Simulation summary

Q: What does DFT (PBEsol) give for Zn diffusion in the Cu bulk (remark: the same calculation in r2SCAN missed its lab check)?
A: The energy of the substitutional Zn above the most stable state of Zn there is 0.00 eV and the energy of the pair of substitutional Zn and a vacancy on Cu sites above the most stable state of Zn there is 1.18 eV.